harmonic transition-state theory on optB88-vdW//rev-vdW-DF2 predicts that CHCHCHC* → CCHCHC* + H* on Ir(100) (remark: the same calculation in rev-vdW-DF2 missed its lab check on barriers) has a base-10 logarithm of the forward reaction rate constant in s⁻¹ at 200 °C of 8.0, a base-10 logarithm of the forward reaction rate constant in s⁻¹ at 300 °C of 8.9, a base-10 logarithm of the forward reaction rate constant in s⁻¹ at 400 °C of 9.6 and a common logarithm of the rate constant of the back reaction in s⁻¹ per site, at 300 °C and unit coverages of 6.3.